DFT results

According to r2SCAN with HSE06 band edges, the $\mathrm{H_{i}}$ defect in indium aluminum phosphide InAl$_3$P$_4$ [No. 215] (Δμ at the growth limit of lowest defect ΔH$_f$) has a defect formation energy at the valence band maximum (q = +1) of 0.77 eV, a defect formation energy at the valence band maximum (q = 0) of 2.70 eV and a defect formation energy at the valence band maximum (q = -1) of 3.54 eV.
According to r2SCAN meta-GGA, the (010) surface of CaPdAl [Pbcm] (ending in half a plane of Al over Ca) has a vacuum work function of 3.54 eV.
According to r2SCAN+rVV10, a random alloy of Ba2.238Ca0.762SnO [Pm-3m] (remark: HSE06's gap comes out narrower than the semilocal one, so one of them is wrong) has an enthalpy of mixing of 46.8 meV/atom, an interaction parameter of mixing Ω$_{mix}$ of 0.412 eV per shared site, a calculated density of 5.28 g/cm^3 and an excess volume relative to Vegard's law of 1.4 %.
At the r2SCAN+rVV10 level, the (001) surface plane of yttrium tin telluride Y$_4$SnTe$_3$ [No. 139] (terminated by Y over 2 Te) shows a vacuum work function of 2.94 eV.
At the r2SCAN meta-GGA level, the (10-11) surface plane of manganese iron silicide MnFe$_3$Si$_4$ [No. 146] (terminated by MnSi over FeSi) shows a vacuum work function of 4.25 eV.
According to PBE0, the $\mathrm{Be_{Ga}}$–$\mathrm{V_{Ga}}$ pair in monoclinic gallia (remark: Be_Ga–v_Ga(0) can rearrange into a lower defect; Be_Ga–v_Ga can rearrange into a lower defect) has a transition level ε(0/2−) measured from the VBM of 2.08 eV.
According to r2SCAN meta-GGA, the (210) surface of ScNiP [Pnma] (ending in P over Sc) has a vacuum work function of 3.77 eV.
At the r2SCAN meta-GGA level, the (010) Cu5 Na2 O14 Si4 surface [No. 2] (terminated by Cu over CuO, from the bulk band edges) shows an ionisation energy of 6.22 eV.
According to r2SCAN meta-GGA, a dilute Mn impurity in bcc niobium metal (remark: it replaces Nb) has a solution enthalpy referenced to the pure solute element of 0.19 eV, a ΔH$_{sol}$ at saturation of 0.24 eV, a solute-induced volume change of -3.8 Å³ per solute atom and a solute magnetic moment of 3.5 Bohr magnetons.
According to r2SCAN with HSE06 band edges, the $\mathrm{Zr_{Y}}$ defect in yttrium molybdenum oxide Y$_2$Mo$_4$O$_{15}$ [No. 14] (Δμ at the growth limit of lowest defect ΔH$_f$) (remark: further charges may be stable) has a defect formation energy at the valence band maximum (q = +1) of -2.92 eV and a defect formation energy at the valence band maximum (q = 0) of 0.68 eV.
According to HSE06 hybrid DFT, the $\mathrm{Se_{Hg}}$ defect in mercury cadmium selenide HgCd$_2$Se$_3$ [No. 9] (remark: further charges may be stable) has a transition level ε(2+/+) measured from the VBM of 0.17 eV, a transition level ε(2+/+) measured down from the CBM of 0.77 eV, a transition level ε(+/0) measured from the VBM of 0.35 eV and a transition level ε(+/0) measured down from the CBM of 0.59 eV.
At the r2SCAN with HSE06 band edges level, the $\mathrm{Al_{i}}$ defect in lanthanum aluminum oxide La$_4$Al$_2$O$_9$ [No. 14] (remark: further charges may be stable) shows a transition level ε(3+/+) measured from the VBM of 4.11 eV and a transition level ε(3+/+) measured down from the CBM of 1.61 eV.
According to r2SCAN meta-GGA, the (10-1) surface plane of barium yttrium copper sulfide Ba$_2$YCu$_5$S$_6$ [No. 12] (terminated by Cu over 2 S) has an outward relaxation of surface Cu atoms relative to the slab center of -0.37 Å.
At the r2SCAN with HSE06 band edges level, Na on Ca's site in Ca2Sn [Pnma] (site 4c at 0.16 0.25 0.57) shows a transition level ε(0/−) measured from the VBM of 0.01 eV and a transition level ε(0/−) measured down from the CBM of 0.38 eV.
At the r2SCAN+rVV10 level, the (001) C$_2$H$_3$ClCuN surface [No. 62] (terminated by 2 H over C, from the bulk band edges) shows an electron affinity (EA) of 1.50 eV.
According to r2SCAN+rVV10, the (001) surface of β-TeO2 [Pbca] (ending in half a plane of Te over half a plane of O, half a plane of O, half a plane of Te and Te) has an E$_{CBM}$ − E$_{SS}$ (lowest unoccupied surface state) of 0.40 eV and an isotropic surface stress f (tensile positive) of 0.0 N/m.